Computed values

Q: What does BLYP give for Cd_Al (site 1 of 3) in h-TiAl₂ (1/24 substitution) (remark: doubtful: it includes the strain energy of another functional's geometry)?
A: The ΔE_sub is 0.9 eV.

Task: estimate the PET-OMat-S (machine-learned potential) result for Pb_Ag in AgInSn₂ (space group P4/mmm, no. 123) (1/9 substitution).
Answer: ΔE_sub 0.4 eV

Q: What does r2SCAN meta-GGA give for Sn substituting for Sb (site 2 of 3) in Al6AsSb5 (space group C2) (1 in 20) (remark: doubtful)?
A: The ΔE_sub is 1.4 eV.

Q: What does DFT (PBEsol) give for Pt_Rh in Rh₂PdSb (space group I4/mmm, no. 139) (1/16 substitution)?
A: The ΔE_sub is 0.0 eV.

Q: What does r²SCAN+rVV10 give for Cd_Tl (site 1 of 4) in Tl₄SiS₄ (space group Cc, no. 9) (1/16 substitution) (remark: doubtful: it includes the strain energy of another functional's geometry)?
A: The ΔE_sub is 1.0 eV.

Q: What does r²SCAN+D3(BJ)-ATM give for substitutional vanadium on the Mo site (next to 6 S) in Mo₃ReS₆Se₂ (space group Imm2, no. 44) (1/6 substitution)?
A: The ΔE_sub is -1.4 eV.

Q: What does r2SCAN meta-GGA give for Sc_Hf in Hf₃Zr₃RhSb₂ (space group P31m, no. 157) (1/9 substitution)?
A: The ΔE_sub is -0.1 eV.

Q: What does r²SCAN+rVV10 give for I_Cl (site 2 of 2) in Cu₂SnCl₆ (space group R3, no. 146) (1/24 substitution)?
A: The ΔE_sub is 0.8 eV.

Q: What does r2SCAN meta-GGA give for Ge_As in SrAuAs (space group P6₃/mmc, no. 194) (1/8 substitution) (remark: doubtful)?
A: The ΔE_sub is 0.9 eV.

Q: What does r2SCAN meta-GGA give for Zn substituting for Cd in CdSe (space group Fm-3m) (1 in 16)?
A: The ΔE_sub is 0.3 eV.

Task: estimate the MS1 result for Ge_Tl in pyrochlore Tl₂Pt₂O₇ (1/8 substitution) (remark: doubtful: it includes the strain energy of another functional's geometry).
Answer: ΔE_sub -0.7 eV

Task: estimate the r²SCAN+D3(BJ) result for As_Se (site 2 of 7) in Hf₂Zr₂SSe₇ (space group P3m1, no. 156) (1/28 substitution).
Answer: ΔE_sub 2.4 eV

Task: estimate the SevenNet-l3i5 (machine-learned potential) result for Mg substituting for Li in LiNbO2 (space group P63/mmc) (1 in 8).
Answer: ΔE_sub -0.2 eV

Q: What does SCAN+rVV10 give for Al_Pt in SnPtS₃Se (space group C2/m, no. 12) (1/8 substitution) (remark: doubtful: it includes the strain energy of another functional's geometry)?
A: The ΔE_sub is -0.7 eV.

Task: estimate the r²SCAN+D3(BJ)-ATM result for Sn substituting for Si in Ag2CdSiS4 (space group Pmn21) (1 in 4).
Answer: ΔE_sub 1.1 eV

Q: What does GAM give for Pb_Ga in Zr₂GaSb₃ (space group P4̄m2, no. 115) (1/4 substitution)?
A: The ΔE_sub is 1.8 eV.